First-principles data

When CdCl<sub>2</sub> (cadmium(II) chloride) (R-3m, #166) is calculated with DFT-PBE (remark: doubtful), the hole effective mass (harmonic mean over directions) is 1.311 m0.
We ran PBE+D3(BJ) on AlN (aluminium nitride) (uniaxially strained by -2.4% along [11-20]) and found that its hole effective mass (harmonic mean over directions) is 0.689 m0, its E<sub>strain</sub> is 6.067 meV/atom and its σ<sub>uniaxial</sub> (tensile > 0) is -7.901 GPa.
We ran DFT-PBEsol on Mg1 Pb1 S2 (P3m1, #156) and found that its hole effective mass (harmonic mean over directions) is 0.305 m0.
When O2 Pb1 Sn1 (P4mm, #99) (uniaxially strained by +1% along [110]) is calculated with DFT (LDA) (remark: doubtful), the hole effective mass (harmonic mean over directions) is 2.360 m0.
We ran PW91 on SrCaHf2O6 (P4/mmm) (on the lattice of SrCaTi2O6) and found that its hole effective mass (harmonic mean over directions) is 0.530 m0.
We ran DFT-PBEsol on Sc3YGaN5 (Cm) and found that its hole effective mass (harmonic mean over directions) is 0.472 m0.
When cubic zirconium oxide (Fm-3m, #225) (at a pressure of 2.5 GPa) is calculated with mBJ, the hole effective mass (harmonic mean over directions) is 0.768 m0.
When ordered Cs<sub>0.5</sub>Li<sub>1.5</sub>S (P-3m1, #164) ((0001) biaxial strain, ε = +2%) is calculated with PW91, the hole effective mass (harmonic mean over directions) is 2.938 m0.
When Ga1 In1 O3 (R-3, #148) ((0001) biaxial strain, ε = +0.8%) is calculated with PBE+D3(BJ), the hole effective mass (harmonic mean over directions) is 2.246 m0.
When a 2D form of Ge2 S3 Se5 Sn2 is calculated with DFT-PBEsol, the hole effective mass (harmonic mean over directions) is 0.344 m0.
We ran DFT (r2SCAN) on MnSiO<sub>3</sub> (manganese(II) metasilicate) (R3c, #161) (at a pressure of 2.5 GPa) (remark: doubtful) and found that its hole effective mass (harmonic mean over directions) is 4.807 m0.
We ran GFN1-xTB (tight binding) on ordered Ge<sub>0.25</sub>Si<sub>0.75</sub>C (P3m1, #156) (uniaxially strained by -1.5% along [0001]) and found that its hole effective mass (harmonic mean over directions) is 0.800 m0, its E<sub>strain</sub> is 3.263 meV/atom and its σ<sub>uniaxial</sub> (tensile > 0) is -6.103 GPa.
We ran DFT-PBE on Cd1 N2 Rb1 Y1 (Ima2, #46) and found that its hole effective mass (harmonic mean over directions) is 1.752 m0.
We ran r2SCAN+D3(BJ) on Mo2 S1 Se2 Te1 (P2<sub>1</sub>/m, #11) ((001) biaxial strain, ε = -1.2%) and found that its hole effective mass (harmonic mean over directions) is 1.279 m0, its E<sub>strain</sub> is 4.218 meV/atom and its mean in-plane normal stress in the tension-positive convention is -2.546 GPa.
When O6 Pb2 Sc1 V1 (Amm2, #38) is calculated with RPBE, the hole effective mass (harmonic mean over directions) is 0.692 m0.
We ran DFT (r2SCAN) on wurtzite CdSe (P63mc) (+2.4% biaxial strain in the (0001) plane, other dimensions held) and found that its hole effective mass (harmonic mean over directions) is 0.243 m0, its E<sub>strain</sub> is 10.55 meV/atom and its mean in-plane normal stress in the tension-positive convention is 2.553 GPa. Experiment gives unstrained CdSe (P63mc) a hole mass of 0.6 m_e (density-of-states).
When Ag1 Cl6 Rb2 Sc1 (P4/mmm, #123) (uniaxially strained by +1% along [110]) is calculated with DFT-PBEsol, the hole effective mass (harmonic mean over directions) is 0.812 m0, the E<sub>strain</sub> is 0.218 meV/atom and the σ<sub>uniaxial</sub> (tensile > 0) is 0.330 GPa.
When a 2D form of GaTe (gallium(II) telluride) (uniaxial strain ε<sub>yy</sub> = +3%, y in-plane and ⊥ shortest lattice vector) is calculated with DFT (r2SCAN), the hole effective mass (harmonic mean over directions) is 1.492 m0, the E<sub>strain</sub> is 5.877 meV/atom and the 2D uniaxial stress σ (positive in tension) is 1.814 N/m.
When Al1 B7 N8 (Pmm2, #25) is calculated with DFT (LDA) (remark: doubtful), the hole effective mass (harmonic mean over directions) is 1.219 m0.
We ran DFT-PBE on As1 Ca2 Li2 Sb1 (P4mm, #99) (remark: doubtful) and found that its hole effective mass (harmonic mean over directions) is 1.213 m0.
When Al1 Ga1 P1 Sb1 (P3m1, #156) is calculated with DFT (LDA) (remark: doubtful: the gap is so narrow that the bands may be inverted), the hole effective mass (harmonic mean over directions) is 0.162 m0.
When ScInAlGaN4 (Imma) (-1.6% biaxial strain in the (010) plane) is calculated with DFT-PBEsol, the hole effective mass (harmonic mean over directions) is 0.652 m0, the E<sub>strain</sub> is 8.306 meV/atom and the mean in-plane normal stress in the tension-positive convention is -7.971 GPa.
We ran DFT (LDA) on Al2 As1 Ga1 P2 (P3m1, #156) and found that its hole effective mass (harmonic mean over directions) is 0.214 m0.
We ran DFT (LDA) on ordered ZnS<sub>0.2</sub>Te<sub>0.8</sub> (R3m, #160) and found that its hole effective mass (harmonic mean over directions) is 0.196 m0.
We ran PBE+D3 on double perovskite caesium silver antimony bromide and found that its hole effective mass (harmonic mean over directions) is 0.367 m0, its modulus of rigidity (Hill average) is 11.52 GPa, its polycrystalline Young's modulus (Hill) is 30.18 GPa, its C<sub>11</sub> is 44.33 GPa and its C<sub>12</sub> is 17.54 GPa.
We ran r2SCAN+D3(BJ) on ordered In<sub>0.625</sub>Ga<sub>0.375</sub>S (P3m1, #156) and found that its hole effective mass (harmonic mean over directions) is 0.398 m0.
When Lu2 Mg1 O4 (I4/mmm, #139) is calculated with DFT (LDA) (remark: doubtful), the hole effective mass (harmonic mean over directions) is 1.293 m0.
When Li6ZnO4 (P42/nmc) is calculated with SCAN, the hole effective mass (harmonic mean over directions) is 1.931 m0.
We ran r2SCAN+D3(BJ) on ordered KCl<sub>0.5</sub>Br<sub>0.5</sub> (R-3m, #166) (remark: doubtful) and found that its hole effective mass (harmonic mean over directions) is 1.754 m0.
When HfO2 (Pca21) (+0.8% biaxial strain in the (010) plane) is calculated with WC, the hole effective mass (harmonic mean over directions) is 1.931 m0, the E<sub>strain</sub> is 1.748 meV/atom and the mean in-plane normal stress in the tension-positive convention is 3.170 GPa.
When Ge4 Pb1 Se3 Te2 (R3m, #160) is calculated with optB88-vdW, the hole effective mass (harmonic mean over directions) is 0.342 m0.
We ran mBJ on YScGaN3 (P3m1) and found that its hole effective mass (harmonic mean over directions) is 0.821 m0.